Computed values

At the DFT (r2SCAN) level, intermetallic Ti2Sn in Cmcm, No. 63 shows a reflectivity for light of wavelength 450 nm of 49 %, a reflectivity for light of wavelength 550 nm of 49 %, a reflectivity for light of wavelength 633 nm of 53 % and a reflectivity for light of wavelength 650 nm of 53 %.
According to DFT (r2SCAN), intermetallic MgZr3 in P4/mmm, No. 123 has a reflectivity for light of wavelength 450 nm of 58 %, a reflectivity for light of wavelength 550 nm of 57 %, a reflectivity for light of wavelength 633 nm of 61 % and a reflectivity for light of wavelength 650 nm of 61 %.